compound; case; functional; CQ(¹¹⁵In) [MHz]; N↑ − N↓ in the atom's Voronoi cell [electrons]
c-In2O3; Tc_{In}, charge +1, spin 3/2, on the In site with 6 O at a mean 2.18 Å, about S6 symmetry, nucleus: In with 6 O at 2.12 to 2.22 Å, 3.84 Å from the atom with the most spin, mean of 6 alike; PBEsol on HSE06 geometries; -118; 0.003